According to HSEsol, tetragonal InCu3 (space group I4/mmm, tetragonal) has a N(E) within ~0.4 eV of E_F of 0.222 states/eV per atom.
At the DFT-PBEsol level, Sn substituting for Bi (Sn_Bi) (site 1 of 2) in monoclinic ordered Sc2As0.5Sb0.5Bi (space group P2/m, monoclinic) (1 in 8) shows a N(E) within ~0.4 eV of E_F of 0.309 states/eV per atom.
According to r2SCAN+SOC, a neutral Te vacancy (V_Te) (next to 3 Pt) in trigonal PtTiTe4 (space group P-3m1, trigonal) (24-atom cell) has a N(E) within ~0.4 eV of E_F of 0.514 states/eV per atom.
According to DFT-r2SCAN, Rh substituting for Ta (Rh_Ta) in trigonal TaB2 (space group P-3m1, trigonal) (1 in 18) has a N(E) within ~0.4 eV of E_F of 0.257 states/eV per atom.
At the DFT-r2SCAN level, tetragonal CoSr2O2Cl2 (space group I4/mmm, tetragonal) shows a N(E) within ~0.4 eV of E_F of 0.098 states/eV per atom, a spin polarisation of the electronic states near the Fermi level of -41.71 % and a highest spin moment of any atom of 2.420 μB.
At the DFT-r2SCAN level, Zn substituting for In in PdAu5In2 (space group Pbam) (25% Zn) shows a N(E) within ~0.4 eV of E_F of 0.326 states/eV per atom.
At the r2SCAN+rVV10+SOC level, a neutral Ta-on-Nb antisite (site 2 of 2) in Ta4Nb2TiC7 (space group Cm) (42-atom cell) (remark: doubtful) shows a N(E) within ~0.4 eV of E_F of 0.327 states/eV per atom.
According to TASK, Ti5Te8 (space group C2/m) has a N(E) within ~0.4 eV of E_F of 0.702 states/eV per atom.
At the v2-sregTM level, tetragonal ZnRh9Nb2 (space group P4/mmm, tetragonal) shows a N(E) within ~0.4 eV of E_F of 0.826 states/eV per atom.
At the vdW-DF2 level, Cu substituting for Zn (Cu_Zn) in tetragonal SnZnAu2Sr (space group I-4m2, tetragonal) (1 in 5) shows a N(E) within ~0.4 eV of E_F of 0.450 states/eV per atom.
At the WC level, Sc substituting for vanadium (Sc_V) in B2 RuV (space group Pm-3m, cubic) (1 in 16) shows a N(E) within ~0.4 eV of E_F of 1.517 states/eV per atom.
At the WC level, tetragonal Ru2Ta (space group I41/amd, tetragonal) shows a N(E) within ~0.4 eV of E_F of 0.938 states/eV per atom.
At the DFT-PBEsol level, Pd5AuAs (space group P4/mmm) shows a N(E) within ~0.4 eV of E_F of 0.555 states/eV per atom.
At the DFT-PBEsol level, Ge substituting for Mn (Ge_Mn) in Heusler Co2MnSi (1 in 8) shows a N(E) within ~0.4 eV of E_F of 0.385 states/eV per atom, a spin polarisation of the electronic states near the Fermi level of 50.00 %, a total magnetic moment per cell of 37 μB and a highest spin moment of any atom of 2.970 μB.
According to DFT-PBEsol, a neutral W vacancy in WMoAl2 (space group P4mm) (32-atom cell) has a N(E) within ~0.4 eV of E_F of 0.517 states/eV per atom.
According to DFT-r2SCAN, Mg3Au4Sn (space group Im-3m) has a N(E) within ~0.4 eV of E_F of 0.268 states/eV per atom.
At the DFT-PBEsol level, orthorhombic In4Sc4Lu3YO2 (space group Amm2, orthorhombic) (remark: doubtful: it relaxed to a cell whose proportions differ from the given one's by over 8%) shows a N(E) within ~0.4 eV of E_F of 0.537 states/eV per atom and a ΔH_mix relative to Y2Sc2In2O (I4/mmm) and Lu2Sc2In2O (I4/mmm) of 1.065 meV atom⁻¹.
According to GFN1-xTB (tight binding), Al substituting for Ge (Al_Ge) (site 9 of 11) in triclinic SnGe11 (space group P1, triclinic) (1 in 33) has a N(E) within ~0.4 eV of E_F of 0.149 states/eV per atom.
At the DFT-PBEsol level, a substitutional Ge atom (Ge_Co) in hcp Co (1 in 36) shows a N(E) within ~0.4 eV of E_F of 0.995 states/eV per atom, a spin polarisation of the electronic states near the Fermi level of -43.01 % and a highest spin moment of any atom of 1.665 μB.
According to rev-vdW-DF2, cubic Mo2WNb (space group Fm-3m, cubic) has a N(E) within ~0.4 eV of E_F of 0.507 states/eV per atom.
According to DFT-HSE06, the neutral Ir self-interstitial (Ir_i) in orthorhombic Ga2In2IrSr (space group Pmma, orthorhombic) (24-atom cell) has a N(E) within ~0.4 eV of E_F of 0.136 states/eV per atom.
At the N12 level, a neutral Pd vacancy (V_Pd) (12-fold site) in tetragonal Pd5ScSi (space group P4/mmm, tetragonal) (28-atom cell) shows a N(E) within ~0.4 eV of E_F of 0.220 states/eV per atom.
At the DFT-PBEsol level, a neutral Zn vacancy (V_Zn) in tetragonal GaInZn2Sr (space group I4mm, tetragonal) (25-atom cell) shows a N(E) within ~0.4 eV of E_F of 0.405 states/eV per atom.
At the DFT-r2SCAN level, Sb substituting for Si (Sb_Si) in trigonal Mo4W2C5Si (space group P3m1, trigonal) (1 in 4) shows a N(E) within ~0.4 eV of E_F of 0.352 states/eV per atom.
According to BEEF-vdW, orthorhombic TaTiZrGe2 (space group Cmmm, orthorhombic) has a N(E) within ~0.4 eV of E_F of 0.530 states/eV per atom and a ΔH_mix relative to Ti2TaGe2 (P4/mbm) and Zr2TaGe2 (P4/mbm) of 21.48 meV atom⁻¹.
At the DFT-PBEsol level, Y substituting for Sc (Y_Sc) (6-fold site) in hexagonal ZnSc4N3 (space group P63/mmc, hexagonal) (12.5% Y) shows a N(E) within ~0.4 eV of E_F of 0.423 states/eV per atom.
At the r2SCAN+SOC level, hexagonal ordered TiIrSi0.5Ge0.5 (space group P-6m2, hexagonal) shows a N(E) within ~0.4 eV of E_F of 0.623 states/eV per atom.
At the DFT-HSE06 level, a neutral In vacancy (V_In) (13-fold site) in monoclinic InCuAg4 (space group Cm, monoclinic) (36-atom cell) shows a N(E) within ~0.4 eV of E_F of 0.238 states/eV per atom.
At the optB88-vdW level, Bi substituting for Sn in Ni3Sn (space group P63/mmc) (1 in 6) (remark: doubtful: the average over energy may be far from the value at the Fermi level itself, and can even change the other way) shows a N(E) within ~0.4 eV of E_F of 0.811 states/eV per atom.
According to DFT-r2SCAN, Sb substituting for Se (site 3 of 4) in HfZr2TaSe8 (space group P2/m) (1 in 16) has a N(E) within ~0.4 eV of E_F of 0.257 states/eV per atom.
At the DFT-PBEsol level, Ir substituting for Ge in hexagonal Mn3Ge (space group P63/mmc) (1 in 6) shows a N(E) within ~0.4 eV of E_F of 1.212 states/eV per atom, a spin polarisation of the electronic states near the Fermi level of 34.04 %, a total magnetic moment per cell of 18.83 μB and a highest spin moment of any atom of 1.547 μB.
According to DFT (LDA), 1T''-VTe2 (space group C2/m, monoclinic) has a N(E) within ~0.4 eV of E_F of 0.705 states/eV per atom.